Calculated properties

* decomposition of adsorbed CCHCHCHCC to adsorbed CCHCHCHC and adsorbed atomic carbon on the Ru(0001) surface: RPBE//rev-vdW-DF2 (remark: not checked against measurements) ΔE_rxn (species adsorbed separately) -0.70 eV
* Si(111) surface with each topmost Si atom bonded to one H atom, etch step (*Si)3Si(OH) + H2O(g) + H2O(g) → (*Si)2Si(OH)2 + *SiH + H2O(g) (H2O breaking the Si-Si back bond, with a second H2O as the proton's relay), in-plane cell area of 1.15 nm²: r2SCAN+rVV10 (remark: its k-points omit Γ, so the gap may be too wide) E_HOMO − E_vac of the slab before reaction -4.98 eV, energy of the lowest unoccupied state of the initial slab, referenced to vacuum -3.56 eV, position of the slab's highest occupied electronic level after the step and loss of any gaseous product (vacuum level set to zero) -5.02 eV
* low-density a-InGaZnO₄ (ρ = 4.75 g/cm³), Zn atom (neighbours O at 1.91, 1.92 and 1.95 Å; H at 1.77 Å; nearest metal Zn at 2.90 Å; 1.69 Å from the defect) at an O vacancy holding one H (charge -1; as H on metal; the missing O was bonded to 1 In and 3 Zn; nearest metals Zn at 1.7 Å, In at 2.0 Å, Zn at 2.3 Å, Zn at 3.1 Å and Zn at 3.2 Å): LAK on r2SCAN geometries (remark: such values missed their lab check; a learned potential made the glass; it may ionize in a larger cell; metals trap two of the electrons, and in HSE06 such forms are almost never as stable as charge +1) zinc-67 quadrupolar coupling C_Q 22.0 MHz, quadrupole asymmetry parameter η 0.37
* B20 CoSi in P2₁3, no. 198, substitutional In on the Co site: PBEsol (remark: not checked against measurements) lowest principal value of the force dipole tensor (positive when it dilates the crystal) 19.1 eV, intermediate eigenvalue of the elastic dipole tensor (positive for lattice expansion) 19.1 eV, highest principal component of the elastic dipole tensor, P_max (positive for expansion of the host) 24.2 eV
* dissociation of CHNH* into CNH* and H* on the Si-terminated TiSi(210) surface (lattice parameters b < c < a): rev-vdW-DF2 (remark: not checked against measurements) ΔE_rxn (species adsorbed separately) 0.37 eV
* unsaturated bond on a Si atom bonded to three other Si atoms, close to the interface of Si₂N₂O on Si(001), 1.0 Å into the Si from interface 2, total charge 0, reaction: Si• + HF → Si-F + H: HISS + transition-state theory with a kT/h prefactor (remark: one path at one site in one model; a route with other bond changes is lower; the released atom ends up bonded, not free; an end point may not be fully relaxed; not checked against measurements) log10 kf (kf in s⁻¹, ZPE-corrected) at 125 °C 0.1, log10 kf (kf in s⁻¹, ZPE-corrected) at 400 °C 5.6, log10 k_−1 (k_−1 in s⁻¹, reverse step, ZPE-corrected) at 125 °C -7.8, log10 k_−1 (k_−1 in s⁻¹, reverse step, ZPE-corrected) at 400 °C 0.9
* (110) surface of MgF₂, reaction MgH* + F* → Mg vacancy + MgHF(g) at a top Mg atom (originally bonded to 5 F), cell area 1.58 nm²: r2SCAN+rVV10 (remark: not checked against measurements; a state may be metastable) E_des of the etch product 5.28 eV
* wurtzite AlN in P63mc, interstitial Mo, neutral, 1e20 defects/cm³: r2SCAN + T-matrix and Boltzmann transport (remark: this method missed its lab check) ⟨τph-def⁻¹⟩ at 2 THz (IFC perturbation only) 0.21 ns⁻¹, ⟨τph-def⁻¹⟩ at 3 THz (IFC perturbation only) 1.1 ns⁻¹, ⟨τph-def⁻¹⟩ at 4 THz (IFC perturbation only) 3.9 ns⁻¹, ⟨τph-def⁻¹⟩ at 6 THz (IFC perturbation only) 56 ns⁻¹, ⟨τph-def⁻¹⟩ at 8 THz (IFC perturbation only) 150 ns⁻¹, ⟨τph-def⁻¹⟩ at 12 THz (IFC perturbation only) 230 ns⁻¹
* a-Si₃N₄ surface bearing 4.3 NH₂ groups and 4.3 NH groups per nm², reaction N-H* + Ru(cymene)(chd) → N-Ru(cymene)(chd·H)* (Ru(cymene)(chd) = (1,3-cyclohexadiene)(p-cymene)ruthenium) at a full inhibitor layer of acetylacetone (enol) (bound by Hacac + NH2* → C5H7O2* + NH3; 3.4 per nm²), supercell area of 1.16 nm²: rev-vdW-DF2//r2SCAN+rVV10 (remark: not checked against measurements; from a constrained structure, not a true saddle; its edge-sharing tetrahedra may be unusually reactive; one patch of a glass that a learned potential made; the slab has a lower form) transition-state energy referenced to the reactants at infinite separation 5.40 eV, surface reaction barrier starting from the adsorbed state 6.15 eV, change in transition-state energy on inhibition, inhibited minus uninhibited, most favourable site on each surface 4.70 eV
* Sb in place of one N atom 4.3 Å below the TiN(100) surface: BEEF-vdW on rescaled rev-vdW-DF2 geometries (remark: the same calculation in rev-vdW-DF2 missed its lab check on pure metals; run without spin, though it may be magnetic) substitution energy (Sb taken from gaseous SbH3 minus 3/2 H2, N returned to gaseous NH3 minus 3/2 H2) 8.80 eV
* dissociation of adsorbed HfNCl₃ into adsorbed HfNCl₂ and Cl on the Hf/N-terminated HfN(100) surface: optB88-vdW//rev-vdW-DF2 (remark: the same calculation in rev-vdW-DF2 missed its lab check; the program warned about an electronic state) activation energy from the adsorbed reactant 0.61 eV
* monoclinic HfO₂ in P2₁/c, no. 14, interstitial B, net spin moment: 1 μB for charge +2, 0 μB for charge +1, metastable defect configuration for charge +1: DD-r2SCAN (remark: one charge is never the lowest (negative U); such values missed their lab check) classical (Franck-Condon) emission energy for radiative electron capture at charge +2 0.87 eV, vertical optical transition energy for electron ionization at q = +1 3.95 eV
* the reaction AlFI2* → AlI2* + F* on Al/Ir-terminated IrAl(110): RPBE//rev-vdW-DF2 (remark: further bonds break past the saddle) activation energy from the adsorbed reactant 1.31 eV, apparent activation energy relative to the gas-phase reactant -0.70 eV
* amorphous Si₂₈B₂₄N₅₄C₈H₁₀ cell representing SiBCN with 8 at.% H, reaction B-N + H2 → B-H + H-N of one molecule with one B-N bond, lowest identified by screening such bonds: rev-vdW-DF2 on r2SCAN+rVV10 geometries (remark: the same calculation in r2SCAN+rVV10 missed its lab check on reaction energies; the glass is a bond-switching model; this glass's gap and easiest reactions may be those of defects) energy of reaction from the separated gas molecule and glass, negative when energetically favored -1.42 eV
* NO adsorbed on bare W(110), coverage 0.88 per nm², reacted: split into N (on W) and O (on W), 1 N-O bond opened: r2SCAN+rVV10 (remark: this method missed its lab check; other products may be lower) reactive chemisorption energy, gas-phase reference (negative = exothermic) -7.71 eV
* RuAl in Pm3̄m, no. 221, freestanding 0.75 nm thick membrane with (100) surface orientation, made, 5 atomic planes, Al termination on each side, ordered N adsorption on the top surface at 5.6 atoms nm⁻²: RPBE on rescaled r2SCAN geometries N(EF) per atom of the conductor 0.442 states/(eV atom)
* wurtzite GaN in P63mc, interstitial N next to interstitial N, charge +1, spin 1/2, about C1 symmetry, nucleus: N with 1 N at 1.40 Å and 3 Ga at 1.94 to 2.01 Å, 1.4 Å from the atom with the most spin: HSE06 principal component of A(¹⁴N) with the smallest absolute value -3.05 MHz, ¹⁴N HFC principal value Aii (second largest in magnitude) -3.33 MHz, ¹⁴N hyperfine A-tensor eigenvalue with the largest absolute value 4.27 MHz, core contribution to A_iso(¹⁴N) -1.68 MHz
* NH(ad) → H(ad) + N(ad) on PtSi(011) (Si termination, b < a < c): rev-vdW-DF2 (remark: this method missed its lab check; the surface itself rearranges) activation energy from the adsorbed reactant 1.82 eV
* amorphous In-Ga-Zn oxide (In:Ga:Zn = 10:1:1), O atom (neighbours In at 2.08 Å (which has 3 O), In at 2.16 Å (5 O), In at 2.18 Å (5 O), In at 2.60 Å (6 O); 2.26 Å from the defect) at an O vacancy (charge +1; the missing O was bonded to 3 In; nearest metals In at 1.7 Å, In at 2.1 Å, In at 2.7 Å, In at 3.0 Å and In at 3.5 Å): HSE06 on r2SCAN geometries (remark: not checked against measurements; a learned potential made the glass; the structure isn't a minimum in HSE06; this form is never the stable one in HSE06) ¹⁷O isotropic hfcc -35.9 MHz, ¹⁷O hyperfine coupling Axx (smallest-magnitude principal value) -19.9 MHz, intermediate-magnitude principal value of the ¹⁷O hyperfine tensor -20.5 MHz, largest-magnitude principal value of the ¹⁷O hyperfine tensor -67.2 MHz
* the aqueous reaction H3PO4 + SiF3(OB(OH)2) → SiF3(OP(O)(OH)2) + B(OH)3, undissociated molecules at 1 mol/L in pure water, no explicit solvent: DLPNO-CCSD(T)/CBS//B3LYP-D4 plus ωB97M-V/SMD solvation (remark: checked against only a few measurements) ΔrG(25 °C) 9.0 kJ/mol
* a Ga dangling bond (backed by three As) near the interface of HfO2 on GaAs(110), 1.0 Å into the GaAs from interface 2, the lower (110) face of GaAs against HfO2, total charge +1, reaction: Ga-H + H in a bond of the channel → bare Ga + H2: r2SCAN + transition-state theory with a kT/h prefactor (remark: one path at one site in one model; the bonds that change differ from those named; not checked against measurements) log10 kf (kf in s⁻¹, ZPE-corrected) at 125 °C 1.8, log10 kf (kf in s⁻¹, ZPE-corrected) at 400 °C 6.6, log10 k_−1 (k_−1 in s⁻¹, reverse step, ZPE-corrected) at 125 °C 5.6, log10 k_−1 (k_−1 in s⁻¹, reverse step, ZPE-corrected) at 400 °C 8.8
* non-crystalline SiO₂ with 4.1 surface OH groups per square nanometer, reaction O-H* + Hf(OtBu)4 → O-Hf(OtBu)3* + tBuOH (Hf(OtBu)4 = tetrakis(tert-butoxo)hafnium) at a full inhibitor layer of trimethoxy(propyl)silane (bound by Si(nPr)(OMe)3 + H* → SiC5H13O2* + CH4O; 2.8 per nm²), less one molecule per cell,, 1.45 nm² surface unit cell, gas-phase pressure of 10 Pa: transition-state theory on r2SCAN+rVV10 (remark: not checked against measurements; one patch of a glass that a learned potential made; the slab has a lower form; with estimated vibrations) common logarithm of the rate coefficient for the reverse process (per second) at 250 °C 10.9, log10 of the reaction probability per impingement at T = 250 °C -18.2
* H atom transfer from adsorbed SiH₃OCH₃ to the Si-terminated TaSi₂(101̄2) surface, leaving SiH₂OCH₃*: RPBE//rev-vdW-DF2 (remark: not checked against measurements; the surface itself rearranges) ΔE_rxn (species adsorbed separately) -0.45 eV
* IrF₆ adsorbed on Ir(211) with an Al precoverage of 3.7 nm⁻², A = 1.09 nm²: RPBE//rev-vdW-DF2 (remark: the same calculation in rev-vdW-DF2 missed its lab check on clean surfaces; the surface itself rearranges; it may split as it lands) adsorption energy E_ads (negative = bound) -4.18 eV